Computed values

| formula | system | theory | remark | transition level above valence band of amorphous Si3N4 (-1/-2) [eV] |
|---|---|---|---|---|
| near-interface Sb_Si defect on a Si DB site (three N neighbors) in the SiO$_2$/Si$_3$N$_4$ stack | at a depth of 6.8 Å in amorphous Si$_3$N$_4$ from interface 1 | r2SCAN | one site in one model; a metastable level in HSE06; the defect moves or rebonds away from this site; the same calculation in HSE06 missed its lab check | 1.95 |